{"compound": "Li3AuZn", "space_group": "C2/c", "method": "PET-OMat-S (machine-learned potential)", "E_form [eV per atom]": -0.37}
{"compound": "CoGa2SSe3", "space_group": "P1", "method": "PET-OMat-S+D3(BJ) (machine-learned potential)", "remark": "not the ground state", "Hill-averaged shear modulus G_H [GPa]": 24.51, "E_VRH [GPa]": 63.04, "Hill-averaged Poisson ratio": 0.286, "polycrystalline longitudinal elastic wave velocity v_l [km s⁻¹]": 4.080, "transverse acoustic velocity v_T in polycrystalline form [km s⁻¹]": 2.235, "Debye temperature from elastic wave velocities [K]": 262.4}
{"compound": "Ba4YSbO8", "space_group": "Cmmm", "method": "evGW0@r2SCAN", "theoretical E_g^dir [eV]": 4.949}
{"compound": "Ra2Sr2SiGe", "space_group": "P-4m2", "system": "on the lattice of Ba2Sr2SiGe", "method": "PET-MAD-S 1.6 (machine-learned potential)", "elastic stiffness constant C44 [GPa]": 9.15, "Hill-averaged Poisson ratio": 0.311, "polycrystalline longitudinal elastic wave velocity v_l [km s⁻¹]": 3.209, "transverse acoustic velocity v_T in polycrystalline form [km s⁻¹]": 1.679, "Debye temperature from elastic wave velocities [K]": 163.9}
{"compound": "HgCdSeTe", "space_group": "Fmm2", "method": "PBE0-1/3", "remark": "doubtful: it includes the strain energy of another functional's geometry", "total energy with respect to the P-4m2-ordered phase [meV atom⁻¹]": -0.870}
{"compound": "Co3Pt2PdNi2", "space_group": "Pmmm", "system": "uniaxially strained by +2.4% along [001], zero transverse strain", "method": "rSCAN", "density of states N(E) averaged over approximately E_F ± 0.2 eV [states/eV per atom]": 0.826, "spin polarization ratio near the Fermi energy [%]": -64.66, "largest atomic spin magnetic moment [Bohr magnetons]": 2.154}
{"compound": "Y2Ni8SiGe", "space_group": "Immm", "system": "(001) in-plane biaxial strain of +2%", "method": "r2SCAN meta-GGA", "density of states N(E) averaged over approximately E_F ± 0.4 eV [states/eV per atom]": 0.628, "E_strain [meV atom⁻¹]": 9.487, "average in-plane stress (tensile positive) [GPa]": 5.422}
{"compound": "TaIr2Al5", "space_group": "I4/mmm", "method": "HSE06 hybrid DFT", "remark": "without LO-TO splitting", "maximum zone-center phonon frequency (no LO-TO splitting) [cm-1]": 397}
{"compound": "Ru3Co2NiAl2", "space_group": "P4/mmm", "method": "DFT (PBEsol)", "crystallographic density D_x [g/cc]": 9.097, "avg. NN distance r_NN [Å]": 2.502, "cell parameter a [Å]": 2.710, "c-axis length [Å]": 13.26, "mean bond length between the Co site and its 12 nearest neighbours [Å]": 2.589}
{"compound": "Ir7Cd", "space_group": "Fm-3m", "system": "lattice fixed to that of Ir7Ga", "method": "r2SCAN meta-GGA", "polycrystalline longitudinal elastic wave velocity v_l [km s⁻¹]": 5.516, "transverse acoustic velocity v_T in polycrystalline form [km s⁻¹]": 3.055, "Debye temperature from elastic wave velocities [K]": 418.7}
{"compound": "Ca3Fe2O5F2", "space_group": "I4/mmm", "method": "MACE-MPA-0 (machine-learned potential)", "volume per atom [Å^3/atom]": 13.0}
{"compound": "Hg3Zn3Se5Te", "space_group": "P3m1", "method": "r2SCAN meta-GGA", "remark": "without LO-TO splitting", "maximum zone-center phonon frequency (no LO-TO splitting) [cm-1]": 228}
{"compound": "In3Ga5As8", "space_group": "R3m", "system": "ordered, space group R3m, 25% unlike pairs", "method": "r2SCAN meta-GGA", "E_form [eV per atom]": -0.40}
{"compound": "Sc6ZnHgN2", "space_group": "R32", "method": "PET-OMat-S (machine-learned potential)", "remark": "without LO-TO splitting", "maximum zone-center phonon frequency (no LO-TO splitting) [cm-1]": 456}
{"compound": "Hg6S4SeTe", "space_group": "P3m1", "method": "WC", "theoretical bandgap energy [eV]": 0.00}
{"compound": "Hf3Pd2Al3", "space_group": "P-62m", "method": "DFT (PBEsol)", "density of states N(E) averaged over approximately E_F ± 0.2 eV [states/eV per atom]": 0.551}